Calculated properties

TaWN in P4/nmm, No. 129 / DFT-PBEsol / density of states within about 0.4 eV of the Fermi level 0.237 states/eV per atom
MoRu6Al5 in Immm, No. 71, (001) surface plane, thickness t = 19.0 Å / DFT-r2SCAN / work function 4.68 eV
NiCu2Sn4 in C2/m, No. 12, (001) surface plane, thickness t = 5.1 Å / BEEF-vdW (remark: doubtful) / work function 4.44 eV
Ti4AuAsN2 in P-6m2, No. 187 / BEEF-vdW / density of states within about 0.2 eV of the Fermi level 0.487 states/eV per atom
Ca3NbN3 in Cmcm, No. 63, O at the N position (6-fold site), substituted fraction x = 1/12 / DFT (LDA) (remark: doubtful) / net spin moment of the cell 0.001 μB / largest spin moment on one atom 0.000 μB
TiRhCu in I4mm, No. 107, (110) surface plane, thickness t = 11.1 Å / AM05 / work function 4.11 eV
Cs2GeBrCl4I in I4mm, No. 107 / DFT-HSE06 / calculated band gap 2.36 eV
InGa3Al2As6 in P1, No. 1, neutral Al monovacancy, 36-atom simulation cell, with respect to the elemental phases / DFT-PBEsol / defect formation energy 3.62 eV
Sb3Se4 in C2/m, No. 12, atomically thin sheet, 1-layer / BEEF-vdW / density of states within about 0.2 eV of the Fermi level 0.233 states/eV per atom
HfTe3 in P21/m, No. 11 / HSE06+D3(BJ) / density of states within about 0.4 eV of the Fermi level 0.191 states/eV per atom
AlSBr in C2/m, No. 12, Ge at the Al position, substituted fraction x = 1/12 / r²SCAN+D3(BJ) / substitution energy 3.28 eV
LaY5C3Se3 in Cm, No. 8 / DFT-HSE06 / energy of formation -1.33 eV/atom